DFT results

niobium(IV) bromide (NbBr4) in C2/m (+3% isotropic strain within the (100) plane) was studied in DFT-LDA, where its strain energy equals 7.481 meV per atom and its avg. in-plane stress (+ = tension) equals 1.445 GPa.
Within PBE+U, TlCdVO4 in Cmcm is found to have a maximum site-projected spin moment of 0.000 μ_B.
aluminium sulphide (Al2S3) in P6_1 (under 2 GPa) was studied in PET-OMat-S+D3(BJ) (machine-learned potential), where its atomic volume equals 20 Å³/atom.
Within DFT-LDA, manganese diiodide (MnI2) in C2/m ([010] axis strained uniaxially by +2.4%) (remark: doubtful) is found to have an electron effective mass m* of 1.38 m_0.
Within DFT (r2SCAN), ReO3-type tungstic oxide ([111] axis strained uniaxially by -2.4%) is found to have a lowest q = 0 optical phonon frequency ν_opt (minus sign if imaginary) of -278.1 1/cm.
Within DFT (PBEsol), a 2D sheet of vanadium oxymonochloride (VOCl) is found to have an E_vac − EF of 5.2 eV.
Within HSE06@PBE, elpasolite (dipotassium sodium aluminum hexafluoride) (+2% isotropic strain within the (110) plane) is found to have a calculated lowest direct bandgap of 9.199 eV.
Within GFN1-xTB (tight binding), LiCuTi4S8 in F-43m ([111] axis strained uniaxially by +2%) is found to have a calculated Eg of 0.0 eV.
Li2CdSiS4 in I-4 ([001] axis strained uniaxially by -1%) was studied in DFT (PBE), where its mean transverse normal strain equals 0.416 %.
Within DFT (PBEsol), Ac2ZnSn in Fm-3m (-1% biaxial strain in the (001) plane) is found to have a lowest q = 0 optical phonon frequency ν_opt (minus sign if imaginary) of 85.42 1/cm.
Within optB88-vdW, RuCoNiSi6 in P3m1 (+0.75% isotropic strain within the (0001) plane) is found to have a calculated Eg of 0.0 eV.
GaAlAsSb in R3m ([0001] axis strained uniaxially by -2%) was studied in DFT (PBEsol), where its atomic volume equals 25 Å³/atom.